cubic perovskite TlMnCl3 (Pm-3m) was studied in DD-RSH-CAM, where its maximum spin magnetic moment on a single atom equals 4.642 Bohr magnetons. Measurements on TlMnCl3 (phase not stated) find an ordered moment of 4.7 μB (for Mn, 77 K).

Within hybrid DFT (HSE06), MgTiAu4 (Cmmm) (remark: without LO-TO splitting) is found to have a highest-frequency Γ mode without LO–TO splitting of 263 cm⁻¹.

Within hybrid DFT (HSE06), InCuFe2S4 (I-42m) (keeping the InCuFe2Se4 lattice) is found to have a maximum spin magnetic moment on a single atom of 3.521 Bohr magnetons.

Within MS-PBEl, Au2SnSb (P4/mmm) (-1.6% uniaxial strain along [110]) is found to have a mean atomic volume of 22.5 Å³ per atom.

Within DFT (r2SCAN), Ta2Sn2S7Se (P3m1) (remark: doubtful: it includes the strain energy of another functional's geometry) is found to have a formation energy of -0.78 eV atom⁻¹.

Within revTPSS, Mo4SSe3Te4 (Cm) (+2.4% shear strain between [010] and [100]) is found to have an average electron effective mass of 0.62 m_0.

C16H22Br6F2N2Si (P-1) was studied in rVV10, where its mean atomic volume equals 11.7 Å³ per atom.

Within HISS, ScPt5As (P4/mmm) (keeping the ScPt5P lattice) is found to have a theoretical VBM–CBM gap of 0.00 eV.

PbGe3Te4 (R3m) (under an applied pressure of 3 GPa) was studied in DFT-PBEsol, where its theoretical lowest direct band-gap energy E_dir equals 0.281 eV.

Co6BSn2 (P-62m) was studied in DFT-PBEsol, where its formation energy equals 0.03 eV atom⁻¹.

Ca2MgAg4Ga3 (P-4m2) was studied in DFT (r2SCAN), where its formation energy equals -0.29 eV atom⁻¹.

Within r2SCAN-L, Ca3CoO (Pm-3m) is found to have a mean atomic volume of 21.4 Å³ per atom.

Within PBEsol+D3(BJ), hexagonal La2O3 (P-3m1) is found to have an average electron effective mass of 1.25 m_0.

Within DFT (r2SCAN), Sn3Cd3SSe5 (P3m1) is found to have a mean atomic volume of 32.1 Å³ per atom.

C4H12CuN2O4 (P21/c) (under an applied pressure of 2 GPa) was studied in optB86b-vdW+U (remark: doubtful), where its hole eff. mass (directional harmonic avg.) equals 4.246 m_0.

HoFe3Zn2 (P6/mmm) was studied in DFT (r2SCAN), where its vt (polycrystal) equals 2.479 km/s and its Debye temperature from elastic constants equals 331.0 K.